When a (11-20) slab of CsBiF6 (cesium hexafluorobismuthate) in R-3, #148 (12.4 Å thin film) is calculated with DFT-PBE, the avg. NN distance r_NN is 2.175 angstrom, the distance between the top and bottom atomic planes of the slab is 11.46 angstrom and the shortest interatomic distance d_min is 2.029 angstrom.
We ran DFT (LDA) on a neutral missing Li atom (6-fold site) in α-lithium nitride (32-atom host supercell) (remark: doubtful) and found that its total spin magnetic moment of the cell is 0.905 μ_B.
When a (010) slab of RbAuBr3 in C2/m, #12 (7.5 Å thin film) is calculated with PBEsol+D3, the IP is 6.34 eV.
As measured, SnO2 (P42/mnm) has a density of 6.95 g/cm³ (298 K). We ran DFT-PBEsol on SnO2 (tin dioxide) in P3221, #154 and found that its lattice parameter a is 5.234 angstrom, its length of lattice vector c is 6.248 angstrom, its mass density is 5.065 g/cm^3, its avg. NN distance r_NN is 1.951 angstrom and its shortest interatomic distance d_min is 1.951 angstrom.
Measurements on TiN (Fm-3m) find a work function of 3.74 eV (approximate value). When a (001) slab of δ-titanium nitride (16.8 Å thin film) is calculated with RPBE, the WF is 2.70 eV.
We ran DFT-PBE on WMoN2 in P3m1 and found that its density of states N(E) averaged over approximately E_F ± 0.2 eV is 0.639 states/eV per atom.
We ran DFT (r2SCAN) on MgZn4S3O2 in Imm2 and found that its formation enthalpy is -1.35 eV atom⁻¹.
Measurements on Bi (A7, R-3m) find a work function of 4.28 eV (thermionic). When a (11-20) slab of rhombohedral bismuth in R-3m, #166 (9.2 Å thin film) is calculated with DFT (LDA), the WF is 4.30 eV.